Computed values

V2TiCrO10 [P-4m2] | r2SCAN+rVV10 | ∂E_g/∂p: -14.1 meV/GPa | calculated V(dE_g/dV): 0.64 eV | calculated V(∂E_g^dir/∂V): 0.64 eV | B: 45.5 GPa
BaAgBiS3 [P21/m] | r2SCAN+rVV10 | ∂E_g/∂p: 38.8 meV/GPa | calculated V(dE_g/dV): -1.80 eV | calculated V(∂E_g^dir/∂V): -2.19 eV | B: 46.3 GPa
NbSr2N3 [Cmc21] | r2SCAN meta-GGA | ∂E_g/∂p: 41.3 meV/GPa | calculated V(dE_g/dV): -3.56 eV | calculated V(∂E_g^dir/∂V): -1.18 eV | B: 86.2 GPa
Mn2BaPN [Cmcm] | r2SCAN meta-GGA | ∂E_g/∂p: -29.9 meV/GPa | calculated V(dE_g/dV): 1.68 eV | calculated V(∂E_g^dir/∂V): 1.65 eV | d ln μ/d ln V of the magnetic moment μ: 0.46 | B: 56.0 GPa
rubidium pentafluoroaluminate [P4/mmm] | r2SCAN meta-GGA | ∂E_g/∂p: 146 meV/GPa | calculated V(dE_g/dV): -4.07 eV | calculated V(∂E_g^dir/∂V): -4.10 eV | B: 27.9 GPa
W2YbLiO8 [P2/c] | r2SCAN meta-GGA | ∂E_g/∂p: 17.0 meV/GPa | calculated V(dE_g/dV): -1.64 eV | calculated V(∂E_g^dir/∂V): -1.41 eV | d ln μ/d ln V of the magnetic moment μ: -0.01 | B: 96.1 GPa
TcCl3 [R-3m] | r2SCAN+rVV10 | ∂E_g/∂p: -67.2 meV/GPa | calculated V(dE_g/dV): 0.78 eV | calculated V(∂E_g^dir/∂V): 1.01 eV | d ln μ/d ln V of the magnetic moment μ: -0.34 | B: 11.6 GPa
GeNb2Te4 [P21/c] | r2SCAN+rVV10 | ∂E_g/∂p: -5.5 meV/GPa | calculated V(dE_g/dV): 0.16 eV | calculated V(∂E_g^dir/∂V): 0.34 eV | B: 29.6 GPa